Simulation summary

LDA (SIESTA, unrelaxed, basis: double-ζ polarised, transmission mesh ang: 100) gives a (10-13) grain boundary in Ru with C in hole 1 and O in hole 2 and C in hole 3 a specific resistance γR of 0.7073 fΩ m².